bare silicon (001) surface with a 2×1 reconstruction, band of the Si-H stretch of SiH3 bonded to C (the lower in wavenumber of 2 such; 2 modes per cell) at the reacting site after the step SiH4(g) → SiH3* + H* (at the two atoms of one dimer (bare Si and bare C)), 2.4 nm² cell by r2SCAN+rVV10 (remark: not checked against measurements; this method's intensities are noisy on Si and Ge, and weak ones by twofold or more; the structure has an imaginary mode, so may not be a minimum; the product may have lower forms) → IR intensity per cell from the dynamic dipole normal to the surface 0.3 km/mol
C2 adsorbed on Si-terminated t-MoSi2(112) by r2SCAN+rVV10//rev-vdW-DF2 (remark: the same calculation in rev-vdW-DF2 missed its lab check) → formation energy (reference species: CH4(g), H2(g)) 4.45 eV
isolated H⁰–Ge⁰ atom pair, lowest electronic state found, relative to the separate atoms by scalar-relativistic PBE0 (remark: not checked against measurements) → interatomic potential at 0.25 Å 421.5 eV, interatomic potential at 0.3 Å 273.0 eV, interatomic potential at 0.35 Å 185.5 eV, interatomic potential at 0.4 Å 131.5 eV, interatomic potential at 0.45 Å 96.49 eV, interatomic potential at 0.5 Å 72.72 eV
dissociative electron attachment to gas-phase HfCl3(OCH2CF3) forming OCH2CF3⁻ and HfCl3 by r2SCAN-D4//ωB97X-D3(BJ) (remark: not checked against measurements) → thermochemical reaction threshold ΔE(0 K) 2.84 eV
C2H6(ads) on bare α-phase Al2O3(0001), coverage 0.73 per nm², intact by r2SCAN+rVV10 → adsorbate net charge from Bader analysis 0.00 e, vacuum-level change caused by the adsorbate -0.38 eV
tetragonal Ru2BaP2 [I4/mmm] by r²SCAN → unit-cell parameter a 4.034 Å, lattice constant c 12.248 Å
gas-phase abstraction Ir(EtCp)(chd) + H → Ir(cyclo[C(CHCH3)CHCHCHCH])(chd) + H2, chd: 1,3-cyclohexadiene by ωB97X-D3(BJ) → entropy of activation at 298 K and 1 bar (doublet pathway, from separated reactants) -94.7 J/(mol K), vibrational zero-point component of Δ‡H on the doublet PES referenced to the separated reactants -7.4 kJ mol⁻¹
aqueous conversion of [Sr(C2H6O7P2)(H2O)5] (square antiprismatic, singlet, ligand bound by 1 alcohol OH and 2 phosphoryl O, protonated at coordinated alcohol O and phosphoryl O ×2) to [Sr(C2H6O7P2)(H2O)6] (dodecahedral, singlet, ligand bound by 1 alcohol OH and 1 phosphoryl O, protonated at coordinated alcohol O and phosphoryl O ×2), balanced by liquid water; ligand, in any protonation state: 1-hydroxyethane-1,1-diphosphonate by ωB97M-V/SMD//B3LYP-D4 with no outer waters (remark: not checked against measurements) → ΔG⦵ at 25 °C 21.3 kJ mol⁻¹
β-Si3N4(0001) with 6.0 NH2 and 6.0 NH per nm², band of the N-H stretch of weakly hydrogen-bonded NH bonded to two Si (3 modes per cell) at the reacting site before the step N-H* + Hf(OMe)4 → N-Hf(OMe)3* + MeOH, 1.5 nm² cell by r2SCAN+rVV10 (remark: such values missed their lab check in r2SCAN+rVV10) → intensity-weighted mean harmonic frequency 3394 1/cm, harmonic frequency with H replaced by D 2479 1/cm
bare (0001)-oriented cobalt surface, surface Co atom (bonded to 9 Co, and to N of the adsorbate; 0.4 Å above the adsorbate-free surface's top heavy atom) beside intact adsorbed SiMe3(NMe2), coverage 1.19 per nm² by RPBE ΔSCF on r2SCAN+rVV10 geometries (remark: its lab check passed, but had no case like this; its calibration, in a metal, may not carry over; about the mean of a spin-split line) → BE(Co 2p3/2) relative to the Fermi edge with single-line experimental calibration 778.08 eV
Ir(111), with a quarter layer of O in fcc hollows (2×2), Si atom (in C6H14NSi; bonded to N, and to O and 2 Ir of the surface) of reacted SiH3(NiPr2) (split into C6H14NSi (on Ir and O), 2 × H (on Ir) and OH (with O from the slab, with no bond to the surface)), coverage 0.98 per nm² by r2SCAN ΔSCF on r2SCAN+rVV10 geometries (remark: not checked against measurements; other products may be lower) → Si 2p3/2 binding energy plus the adsorbate-free surface's work function, minus the 2p3/2 binding energy of Si bonded to 3 H and N in gaseous SiH3(NiPr2) -0.17 eV, initial-state part of the Si 2p3/2 shift (relative to Si bonded to 3 H and N in gaseous SiH3(NiPr2), after adding the adsorbate-free surface's work function) 2.51 eV, final-state (screening) part of the Si 2p3/2 shift (relative to Si bonded to 3 H and N in gaseous SiH3(NiPr2), after adding the adsorbate-free surface's work function) -2.68 eV
low-density amorphous SiO2, one H2 molecule, at one cell's lowest site, centred 3.14 Å from the nearest atom of the undisturbed glass, closest contact H to O 2.87 Å, at rest by r2SCAN+rVV10 (remark: the glass is a bond-switching model) → harmonic vibrational frequency of the guest's highest mode with the glass atoms frozen 4360 1/cm, guest harm. vib. freq. (2nd highest, glass fixed) 220 1/cm, 3rd highest harmonic normal-mode frequency of the gas species with the glass network fixed 190 1/cm, 4th highest harmonic normal-mode frequency of the gas species with the glass network fixed 160 1/cm, 5th highest harmonic normal-mode frequency of the gas species with the glass network fixed 140 1/cm
Ru (0001), bare, reaction Ru(EtCp)2 → C14H17Ru* + H* (by C-H scission; Ru(EtCp)2 = bis(ethylcyclopentadienyl)ruthenium) at a full inhibitor layer of N,N-dimethylaniline (bound by PhNMe2 → C8H10N* + ½ H2; 1.9 per nm²), less one molecule per cell,, 1.57 nm² cell by r2SCAN+rVV10 (remark: not checked against measurements) → ΔE, separated reactants → adsorbed products -1.97 eV
gaseous Mo(CO)6, name: hexacarbonylmolybdenum by ωB97M-V//ωB97X-D3(BJ) (remark: far from the other functionals) → vertical IE 8.34 eV, IE_ad 7.96 eV
CH3NCH adsorbed on Si-terminated C49-TiSi2(021) (axes a < c < b) by rev-vdW-DF2 (remark: this method missed its lab check) → formation energy referenced to gas-phase CH4, NH3 and H2 1.70 eV
clean NiSi(010) surface (indexed in Pnma with b as the shortest axis), surface Ni atom (bonded to 4 Si, and to C of the adsorbate; level with the adsorbate-free surface's top heavy atom) beside reacted CF3COOH (split into OH (on Si) and C2F3O (on Ni and Si)), coverage 0.89 per nm² by PBEsol ΔSCF on r2SCAN+rVV10 geometries (remark: its lab check passed, but had no case like this; the thin slab distorts; the surface is metastable, as it has a lower form; its calibration, in a metal, may not carry over; other products may be lower) → BE(Ni 2p3/2) relative to the Fermi edge with single-line experimental calibration 852.99 eV
cubic zirconium mononitride [Fm-3m], freestanding 1.72 nm thick membrane with (111) surface orientation, made, 13 atomic layers, both faces Zr-terminated, 300 K, current along [1-21] by RPBE on rescaled r2SCAN geometries (remark: not checked against measurements; functionals differ widely on its moments) → ballistic-limit G/W (chemical potential shift Δμ = -0.2 eV) 13.5 G₀/nm, ballistic-limit G/W (chemical potential shift Δμ = -0.1 eV) 13.1 G₀/nm, ballistic-limit G/W (chemical potential shift Δμ = +0.1 eV) 13.9 G₀/nm, ballistic-limit G/W (chemical potential shift Δμ = +0.2 eV) 14.6 G₀/nm
reaction RhCl(PF3)2(g) + 1/3 Al(CH3)3(g) → Rh(s) + 1/3 AlCl3(g) + 2 PF3(g) + 1/2 C2H6(g) by rev-vdW-DF2 (remark: this method missed its lab check, putting depositions too far uphill) → electronic energy of reaction -1.43 eV, free energy of reaction, ΔGr, at 200 °C and a partial pressure of 1 bar for each gas -2.41 eV, free energy of reaction, ΔGr, at 300 °C and a partial pressure of 1 bar for each gas -2.60 eV, free energy of reaction, ΔGr, at 400 °C and a partial pressure of 1 bar for each gas -2.78 eV
Si dangling bond (backed by two Ge and one O) with Al in place of the Si near the interface of HfO2/SiO2 on Si0.75Ge0.25(001) strained to Si, 0.4 Å into the Si0.75Ge0.25 from interface 4, the lower (001) face of Si0.75Ge0.25 against SiO2 by HISS (remark: one site in one model; a hybrid's energy for a metal is a doubtful reference; not checked against measurements) → passivation reaction energy (negative if exothermic) exchanging atoms with fcc Al and Si (Fermi level at mid-gap of Si0.75Ge0.25) -0.81 eV
gas-phase ligand exchange Ir(acac)(CO)2 + AlH(CH3)2 → IrH(CO)2 + Al(acac)(CH3)2, acac: acetylacetonate by PBE0-D3(BJ)//ωB97X-D3(BJ) (remark: not checked against measurements) → enthalpy of reaction at 298 K -72.3 kJ mol⁻¹
amorphous InGaZnO4 of low density (5.24 g/cm³), O atom (neighbours Ga at 1.82 Å (which has 3 O), In at 2.09 Å (5 O), In at 2.14 Å (5 O); 3.21 Å from the defect) at an O vacancy holding one H (charge 0; as H on metal; the missing O was bonded to 1 Ga and 2 Zn; nearest metals Ga at 1.7 Å, Zn at 1.8 Å, Zn at 1.8 Å, In at 3.1 Å and Zn at 3.5 Å) by r²SCAN (remark: a learned potential made the glass; it may ionize in a larger cell; this form is never the stable one in HSE06) → atomic s spin population ρs in the PAW sphere 0.004 electrons, α minus β p-electron population in the atom's PAW sphere 0.036 electrons
InCl3 adsorbed on hydroxylated monoclinic HfO2(-111), with 2.3 terminal OH and 2.3 bridging OH per nm², coverage 0.76 per nm², intact by rev-vdW-DF2//r2SCAN+rVV10 (remark: not checked against measurements; counts from the monomer, though the vapour can be largely dimers) → ΔE_ads (negative means binding) -2.30 eV
a regular O atom near the interface of amorphous SiO2 on amorphous InGaZnO4 (model 2), 2.9 Å into the amorphous SiO2 from interface 1, total charge +1, reaction: O-H → H on another O, sought towards the channel's middle by HSE06 + transition-state theory with a kT/h prefactor (remark: one path at one site in one model; may include a change elsewhere in the stack; more than one step, with one saddle converged; not checked against measurements) → common logarithm of the forward rate coefficient in s⁻¹, with zero-point correction, at 125 °C 5.6, common logarithm of the forward rate coefficient in s⁻¹, with zero-point correction, at 400 °C 8.8, log10(k_reverse [s⁻¹]) at 125 °C, incl. ZPE -22.2, log10(k_reverse [s⁻¹]) at 400 °C, incl. ZPE -7.7
4H-carborundum, P at the Si position, 4H polytype, charge +1, on the Si site with 4 C at 1.88 to 1.89 Å, atom: C with 1 P at 1.82 Å and 3 Si at 1.92 to 1.93 Å, 1.8 Å from the defect by PBEsol ΔSCF on r2SCAN geometries (remark: such values missed their lab check) → C 1s BE shift referenced to the same crystallographic site in the pristine host 1.09 eV, C 1s XPS chemical shift vs. the mean of all carbon sites in the defect-free crystal 1.06 eV